Calculated properties

## hexagonal lanthanum(III) oxide (P-3m1, trigonal), hafnium incorporated on the lanthanum sublattice paired with a native oxygen interstitial (Hf_{La}–O_{i}), charge +2, spin 1/2, about C1 symmetry, nucleus: La with 8 O at 2.34 to 3.03 Å, 2.77 Å from the atom with the most spin
DD-PBE0 on HSE06 geometries results
remark: the isotropic part lacks core polarization
isotropic ¹³⁹La hyperfine coupling a: -15.5 MHz
axial ¹³⁹La hyperfine coupling b (A∥ = a + 2b): -1.08 MHz